Rh self-diffusion along the coincidence interface of Rh(111) with N-terminated wurtzite AlN(000-1), matched at 4:3 surface cells, rotated by 30°, AlN strained by -0.1% and -0.1% by PBEsol (remark: the same calculation in r2SCAN missed its lab check; an idealized interface) => activation energy including any defect formation (along [-101]) 2.36 eV, activation energy including any defect formation (along [1-21]) 2.36 eV
SiO2 on Si0.75Ge0.25(110) strained to Si, Si dangling bond (backed by three O) with added Cl (charge 0; 4.6 Å into the amorphous SiO2 from the interface; nearest its centre are Cl at 1.0 Å, Si at 1.0 Å and O at 2.1 Å) in a stack by PBEsol on HSE06 geometries (remark: atoms' shifts narrowly missed their lab check; one small model of the interface) => initial-state Si 2p binding-energy shift caused by the defect (one atom 1.0 Å from the defect's centre) 0.64 eV, initial-state O 1s binding-energy shift caused by the defect (one atom 2.1 Å from the defect's centre) 0.03 eV, initial-state O 1s binding-energy shift caused by the defect (one atom 2.2 Å from the defect's centre, the lower in value of 2 sorts there) 0.09 eV, initial-state O 1s binding-energy shift caused by the defect (one atom 2.2 Å from the defect's centre, the higher in value of 2 sorts there) 0.19 eV, initial-state Si 2p binding-energy shift caused by the defect (one atom 3.1 Å from the defect's centre) 0.06 eV, initial-state O 1s binding-energy shift caused by the defect (one atom 3.1 Å from the defect's centre) -0.05 eV
addition channel of the gas-phase OsO<sub>4</sub> + SiH<sub>2</sub>Cl<sub>2</sub> reaction leading to OsO<sub>3</sub>(SiH<sub>2</sub>ClO)Cl by ωB97X-D3(BJ) => reaction entropy at 298 K and 1 bar -148.8 J/(mol K), zero-point contribution to the reaction enthalpy 5.1 kJ/mol
Ir(cyclo-CH<sub>2</sub>CH<sub>2</sub>CHCHCH<sub>2</sub>CHCHCH)* → Ir* + cyclo-CH<sub>2</sub>CH<sub>2</sub>CHCHCH<sub>2</sub>CHCHCH* on Ir(100) by rev-vdW-DF2 (remark: this method puts whole depositions too far uphill) => reaction energy (each species adsorbed separately) -0.16 eV
the aqueous cleavage of the Si-Si bond of SiF3-SiH2SiH3 (a cluster model of silicon) by water, 3 further explicit waters, in pure water, associative path by ωB97M-V/SMD//B3LYP-D4 (remark: this method missed its lab check) => electronic energy of the reactant complex relative to the separated reactants -26.3 kJ/mol, electronic energy of the first transition state relative to the separated reactants (Si-O forms and H transfer) 4.2 kJ/mol, electronic energy of the intermediate relative to the separated reactants (adduct) -44.4 kJ/mol, electronic energy of the second transition state relative to the separated reactants (Si-Si breaks and 3 H transfers) 44.4 kJ/mol, electronic energy of the product complex relative to the separated reactants -134.3 kJ/mol
pristine α-Al<sub>2</sub>O<sub>3</sub>(0001), band of the antisymmetric Al-O stretch of O bonded to three Al and Mo (the higher in wavenumber of 2 such; one mode per cell) at the reacting site after the step MoF6 → MoF5* + F*, 1.4 nm² cell by HSE06-D3(BJ) (remark: the product may have lower forms) => mean length of the stretching bonds 1.839 Å
bare, unpassivated amorphous HfO<sub>2</sub>, surface Hf atom (bonded to 5 O, and to O of the adsorbate; 1.9 Å below the adsorbate-free surface's top heavy atom) beside reacted MeOH (split into CH3O (on Hf) and H (on O)), coverage 0.84 per nm² by r²SCAN ΔSCF on r²SCAN+rVV10 geometries (remark: its lab check passed, but had no case like this; one small patch, and a learned potential made the glass; other products may be lower; less sure for a transition metal in a compound) => core-level Hf 4f7/2 binding-energy shift (relative to the substrate's own line) -0.41 eV, initial-state part of the Hf 4f7/2 shift (relative to the substrate's own line) -0.52 eV, final-state (screening) part of the Hf 4f7/2 shift (relative to the substrate's own line) 0.11 eV
ZnInGaO<sub>4</sub> [R3m], B<sub>In</sub> center, ordered model, charge +3, 1 unpaired electron, B relaxed off the site, no free-carrier scattering, 1e20 defects/cm³, averaged over directions by HSE06 (partly with r²SCAN force constants) + T-matrix and Boltzmann transport (remark: the same calculation in r2SCAN missed its lab check on dopants that give free carriers; the defect's scattering is probably a little low; leaves out scattering by the defect's spin or reorientation; the real, disordered material conducts heat much less well; probably a little high, from the phonon mesh) => reduction of the lattice thermal conductivity at 300 K 36 %, added thermal resistivity at 300 K 23 m K/kW
surface reaction CH<sub>3</sub>CH(CH<sub>3</sub>)OH_ads → CH<sub>3</sub>CH(CH<sub>2</sub>)OH_ads + H_ads on Ru(0001) with 9.8 × 10¹⁴ cm⁻² of preadsorbed CO, 1.02 nm² cell by rev-vdW-DF2 => C-H distance in the transition state (breaking bond) 1.57 Å, magnitude of the transition state's imaginary frequency (rigid slab) 738 cm-1, net Bader charge on the adsorbate in the transition state 0.08 e, zero-point correction to the forward barrier -0.15 eV
hydroxylated (010) surface of β-Ga<sub>2</sub>O<sub>3</sub> with terminal and bridging OH densities of 5.8 and 5.8 nm⁻², respectively, reaction O-GaMe2* + H2O2 → O-GaMe(OMe)* + H2O (oxidant's insertion; following O-H* + GaMe3 → O-GaMe2* + CH4; the grafted Ga is bonded to one O and one OH of the surface), 1.37 nm² cell by ωB97M-V//r²SCAN+rVV10 (remark: not checked against measurements) => adsorption energy before reaction (negative if bound) -1.00 eV, reaction energy (from the separated reactants to the separated products) -4.14 eV, reaction energy (from the separated reactants to the separated products, at the best site found) -4.24 eV, reaction energy (from the separated reactants to the adsorbed products, before desorption) -4.94 eV, desorption energy of the gaseous product 0.80 eV
bare Si(100), with buckled dimers (p(2×2)), one impact of a neutral 50 eV Ar atom, incident at 55° from the normal, on a line that passes 1.52 Å from Si 0.7 Å below the top and 1.34 Å from Si 1.4 Å below the top, slab at 0 K, depths below the host's highest atom, negative above it by r²SCAN molecular dynamics (remark: one trajectory, not a mean) => gain in potential energy (at 26 fs) 0.77 eV, gain in potential energy (at 30.2 fs) 2.37 eV, gain in potential energy (at 48.4 fs) 14.34 eV, gain in potential energy (at 51.8 fs) 22.29 eV, gain in potential energy (at 98.7 fs) 15.62 eV, gain in potential energy (at 179.8 fs) 19.92 eV
AlN, Re<sub>Al</sub> center, net spin 1 μB at charge +1 and 0 μB at charge 0 by HSE06 (remark: such barriers missed their lab check, and real ones can be far lower) => classical capture barrier from the configuration-coordinate curves (electron capture at charge +1) 1.29 eV, Marcus capture barrier (electron capture at charge +1) 0.97 eV, Marcus capture barrier (hole capture at charge 0) 2.18 eV
SrTiO<sub>3</sub>-based perovskite alloy with 4 Ba on the Sr sublattice and 4 Zr on the Ti sublattice per 8 formula units, one quasi-random cell, stress-free, space group P1, pseudocubic axes a ≤ b ≤ c by PBEsol (remark: the same calculation in PBEsol on the r2SCAN+rVV10 structure missed its lab check) => optical permittivity along a 5.30, optical permittivity along b 5.28, optical permittivity along c 5.22
(110)Si/SiO<sub>2</sub> structure, Si atom (bonded to 1 O at 1.72 Å, 1 H at 1.73 Å and 3 Si at 2.32 to 2.36 Å; bonded to the added H; 1.2 Å into the Si from the interface) at interstitial H (charge -1; 2.6 Å into the Si from the interface) in a stack by r²SCAN ΔSCF on HSE06 geometries (remark: atoms' shifts narrowly missed their lab check; one small model of the interface; the frozen core made Si's shifts 12% too large in test molecules) => core-level Si 2p binding-energy shift (relative to the same atom without the defect) -1.06 eV
Q³ α-cristobalite SiO<sub>2</sub>(101) surface (4.9 SiOH nm⁻²), band of the C-C stretch of CH3 bonded to C (mixed with the rock of CH3 bonded to C; antisymmetric N-C stretch of CH2 bonded to C and N; the 3rd highest in wavenumber of 3 such; one mode per cell) at the reacting site after the step O-H* + SiMe3(NEt2) → O-SiMe2(NEt2)* + CH4, 1.6 nm² cell by PBEsol (remark: not checked against measurements; the product may have lower forms) => infrared intensity (per cell, field normal to the surface) 6.1 km/mol
gas-phase ion-pair formation e⁻ + Ge(NMe2) → Ge⁻ + NMe2⁺ (rearranged) + e⁻ by ωB97M-V//ωB97X-D3(BJ) (remark: not checked against measurements) => thermochemical threshold energy at 0 K 7.73 eV